Calculated properties

Calculations on an In atom (bonded to 5 O; 2.49 Å from the defect) at interstitial H (charge -1; as H on metal; nearest metals Ga at 1.8 Å, In at 2.0 Å, Zn at 2.4 Å, In at 2.5 Å and Ga at 2.8 Å) in amorphous InGaZnO_x (In/Ga/Zn molar ratio 3/2/1) with LAK on r2SCAN geometries (remark: such values missed their lab check, which had only other elements; a learned potential made the glass; usually not the lowest form at this charge; includes a lasting rearrangement of the glass) yield a quadrupole coupling C_Q of ¹¹⁵In of 144 MHz. Calculations on a C atom (in C3H9Si; bonded to 3 H and Si; C-Si 1.87 Å) of the adsorbed product of the step SiMe3(NMe2) → SiMe3* + NMe2* on bare (110)-oriented surface of rutile-structured TiO₂ (θ = 0.87 nm⁻²) with PBEsol ΔSCF on r2SCAN+rVV10 geometries (remark: not checked against measurements; the product may have lower forms) yield a core-level C 1s binding-energy shift (relative to C bonded to 3 H and Si in gaseous SiMe3(NMe2)) of -0.01 eV. With rev-vdW-DF2, we obtain for a parallel bilayer of CdI2-type ZnCl2 on H-MoTe2 sliding from AbA BcA to AbA CaB stacking (stacking sequence read from the bottom up, capital letters denote anions, lattice-matched by strain) (remark: not checked against measurements) a lattice constant of 3.532 Å, a change in the electrostatic potential step (vacuum above minus below) of 37.7 mV and a switchable 2D polarization (half the magnitude of the change in the vertical dipole per area) of 0.167 pC/m. With PBE0-D3(BJ)//ωB97X-D3(BJ), we obtain for the gas-phase dissociative ionization e⁻ + SiMe(vinyl) → Si(vinyl)⁺ + CH3 + 2 e⁻ (remark: not checked against measurements) a thermochemical threshold energy at 0 K of 9.90 eV. Calculations on polar orthorhombic (Pca21) Hf0.5Zr0.5O2 with Gd on 12.5% of the cation sites, Ce on 6.25% of the cation sites and compensating vacancies on 3.12% of the O sites (stress-free, one quasi-random Hf13Zr13Gd4Ce2O62 cell) with r2SCAN+rVV10 (remark: the polar phase is strongly distorted; a more distorted form of the stress-free polar phase is lower) yield an effective coordination number of Gd of 7.2, a mean bond length of Gd of 2.341 Å, an effective coordination number of Hf of 6.6, a mean bond length of Hf of 2.133 Å, an effective coordination number of Zr of 6.4 and a mean bond length of Zr of 2.138 Å. Calculations on ScNiSn (Pnma) (structure optimized with r2SCAN, axes chosen so that c > a > b) with r2SCAN with spin–orbit coupling + Boltzmann transport with a constant mean free path (remark: the same calculation in r2SCAN missed its lab check; so anisotropic that a polycrystal's value can lie far from the mean) yield an ordinary weak-field Hall coefficient at 295 K (negative if electron-like) (field along a) of 5.70 ×10⁻¹⁰ m³/C, an ordinary weak-field Hall coefficient at 295 K (negative if electron-like) (field along b) of 1.98 ×10⁻¹⁰ m³/C, an ordinary weak-field Hall coefficient at 295 K (negative if electron-like) (field along c) of 3.19 ×10⁻¹⁰ m³/C and an ordinary weak-field Hall coefficient at 295 K (negative if electron-like) (averaged over directions) of 3.62 ×10⁻¹⁰ m³/C. With ωB97X-D3(BJ), we obtain for gaseous GeH3(SMe)⁻ (doublet, anion of: (methanethiolato)germane) (remark: the ion is at best metastable) a largest H-Ge-S angle of 157 degrees. Calculations on the reaction Hf(OtBu)4 → Hf(OtBu)3* + OtBu* (Hf(OtBu)4 = tetrakis(tert-butoxo)hafnium) on clean Mo(110) (1.54 nm² surface unit cell, gas-phase pressure of 10 Pa) with transition-state theory on rev-vdW-DF2//r2SCAN+rVV10 (remark: this method missed its lab check on sticking probabilities) yield a Arrhenius activation energy of the reaction from the adsorbed state (250 °C) of 0.40 eV, a log10 of the rate constant of the reaction from the adsorbed state in s⁻¹ (250 °C) of 9.7, a log10 of the reverse rate constant in s⁻¹ (250 °C) of 2.8 and a log10 of the reaction probability per collision (250 °C) of 0.0. With rev-vdW-DF2 with HSE06 band edges, we obtain for Sb(Zn) in ZnSe (zinc selenide) (chemical potentials referenced to the elemental phases) (remark: not checked against measurements) a formation energy with Fermi level in mid gap of 2.48 eV and a most stable charge with Fermi level in mid gap of 1 e. Calculations on gaseous Ru(allyl)2(cod) (name: bis(allyl)(1,5-cyclooctadiene)ruthenium) with ωB97X-D3(BJ) yield a Hirshfeld charge on the Ru atom of 0.40 e, a Hirshfeld charge on each allyl ligand of -0.12 e and a Hirshfeld charge on the 1,5-cyclooctadiene ligand of -0.16 e. Calculations on the mean line of the regular N atoms inside the Al0.25Ga0.75N in a stack of pseudomorphic Al0.25Ga0.75N on GaN(0001) with PBEsol on HSE06 geometries (remark: one small model of the interface; the alloy is an ordered stand-in) yield a standard deviation over atoms of the initial-state N 1s shift of 0.03 eV. Calculations on polar orthorhombic (Pca21) Hf0.5Zr0.5O2 with Lu on 6.25% of the cation sites and compensating vacancies on 1.56% of the O sites (stress-free, one quasi-random Hf15Zr15Lu2O63 cell, uniform polarization reversal with oxygen crossing the cation planes, through Pbcm) with DFT-PBEsol (remark: the same calculation in r2SCAN+rVV10 missed its lab check; real films switch at far lower fields) yield an intrinsic coercive field from the path's steepest slope (forward) of 17.7 MV/cm and an intrinsic coercive field from the path's steepest slope (backward) of 16.5 MV/cm.